Simulation summary

With a collision-limit estimate on CCSD(T)//PBE0-D3(BJ), we obtain for the gas-phase reaction TaEtCl4 → TaEtCl3 + Cl (remark: not checked against measurements) a log10 of an upper bound on the high-pressure rate constant in s⁻¹ (200 °C) of -23.6, a log10 of an upper bound on the high-pressure rate constant in s⁻¹ (300 °C) of -16.4 and a log10 of an upper bound on the high-pressure rate constant in s⁻¹ (400 °C) of -11.4.
With a collision-limit estimate on r2SCAN-D4//PBE0-D3(BJ), we obtain for the gas-phase reaction Ti(NH2)(OMe)3 → Ti(OMe)3 + NH2 (remark: not checked against measurements) a log10 of an upper bound on the high-pressure rate constant in s⁻¹ (200 °C) of -17.9, a log10 of an upper bound on the high-pressure rate constant in s⁻¹ (300 °C) of -11.4 and a log10 of an upper bound on the high-pressure rate constant in s⁻¹ (400 °C) of -6.8.
Calculations on the gas-phase reaction Zr(SiMe3)Cl3 → ZrCl3 + SiMe3 with a collision-limit estimate on r2SCAN-D4//PBE0-D3(BJ) (remark: not checked against measurements) yield a log10 of an upper bound on the high-pressure rate constant in s⁻¹ (200 °C) of -5.0, a log10 of an upper bound on the high-pressure rate constant in s⁻¹ (300 °C) of -0.7 and a log10 of an upper bound on the high-pressure rate constant in s⁻¹ (400 °C) of 2.2.
With a collision-limit estimate on PBE0-D3(BJ), we obtain for the gas-phase reaction Pb(OiPr)4 → Pb(OiPr)3 + OiPr (remark: not checked against measurements) a log10 of an upper bound on the high-pressure rate constant in s⁻¹ (200 °C) of 1.3, a log10 of an upper bound on the high-pressure rate constant in s⁻¹ (300 °C) of 4.7 and a log10 of an upper bound on the high-pressure rate constant in s⁻¹ (400 °C) of 7.2.
With a collision-limit estimate on ωB97M(2)//PBE0-D3(BJ), we obtain for the gas-phase reaction SnMe3 → SnMe2 + Me (remark: not checked against measurements) a log10 of an upper bound on the high-pressure rate constant in s⁻¹ (200 °C) of -1.0, a log10 of an upper bound on the high-pressure rate constant in s⁻¹ (300 °C) of 2.3 and a log10 of an upper bound on the high-pressure rate constant in s⁻¹ (400 °C) of 4.6.
Calculations on the gas-phase reaction WOF4(AsH3) → WOF4 + AsH3 with a collision-limit estimate on r2SCAN-D4//PBE0-D3(BJ) (remark: not checked against measurements) yield a log10 of an upper bound on the high-pressure rate constant in s⁻¹ (200 °C) of 12.5.
Calculations on the gas-phase reaction BMe2(NEt2) → BMe(NEt2) + Me with a collision-limit estimate on ωB97M(2)//PBE0-D3(BJ) (remark: not checked against measurements) yield a log10 of an upper bound on the high-pressure rate constant in s⁻¹ (200 °C) of -28.8, a log10 of an upper bound on the high-pressure rate constant in s⁻¹ (300 °C) of -20.5 and a log10 of an upper bound on the high-pressure rate constant in s⁻¹ (400 °C) of -14.6.
Calculations on the gas-phase reaction Ru(CO)4(thf) → Ru(CO)4 + THF (thf: tetrahydrofuran) with a collision-limit estimate on ωB97M(2)//PBE0-D3(BJ) (remark: not checked against measurements) yield a log10 of an upper bound on the high-pressure rate constant in s⁻¹ (200 °C) of 11.1 and a log10 of an upper bound on the high-pressure rate constant in s⁻¹ (300 °C) of 12.4.
With a collision-limit estimate on CCSD(T)//PBE0-D3(BJ), we obtain for the gas-phase reaction WCl5(NCMe) → WCl5 + MeCN (NCMe: acetonitrile) (remark: not checked against measurements; spin-orbit coupling is treated only roughly) a log10 of an upper bound on the high-pressure rate constant in s⁻¹ (200 °C) of 8.6, a log10 of an upper bound on the high-pressure rate constant in s⁻¹ (300 °C) of 10.0 and a log10 of an upper bound on the high-pressure rate constant in s⁻¹ (400 °C) of 11.0.
With a collision-limit estimate on ωB97M(2)//PBE0-D3(BJ), we obtain for the gas-phase reaction GaMe3(thf) → GaMe3 + THF (thf: tetrahydrofuran) (remark: not checked against measurements) a log10 of an upper bound on the high-pressure rate constant in s⁻¹ (200 °C) of 11.4 and a log10 of an upper bound on the high-pressure rate constant in s⁻¹ (300 °C) of 12.6.
With a collision-limit estimate on PBE0-D3(BJ), we obtain for the gas-phase reaction HfCl3Br → HfCl3 + Br (remark: not checked against measurements) a log10 of an upper bound on the high-pressure rate constant in s⁻¹ (200 °C) of -30.9, a log10 of an upper bound on the high-pressure rate constant in s⁻¹ (300 °C) of -22.6 and a log10 of an upper bound on the high-pressure rate constant in s⁻¹ (400 °C) of -16.8.
Calculations on the gas-phase reaction [Zn(OtBu)2]2 → 2 Zn(OtBu)2 with a collision-limit estimate on r2SCAN-D4//PBE0-D3(BJ) (remark: not checked against measurements) yield a log10 of an upper bound on the high-pressure rate constant in s⁻¹ (200 °C) of 2.0, a log10 of an upper bound on the high-pressure rate constant in s⁻¹ (300 °C) of 5.3 and a log10 of an upper bound on the high-pressure rate constant in s⁻¹ (400 °C) of 7.6.